Simulation summary

According to GW (G₀W₀@PBE), hexagonal lithium antimonide has a calculated band gap of 1.1 eV. Experiment gives it a band gap of 1.0 eV (α, Na3As type, thermal gap, approximate).

At the MACE-MPA-0+D3(BJ) (machine-learned potential) level, Mg3CdZn4O8 (space group Pm) shows a volume of 13 A^3/atom.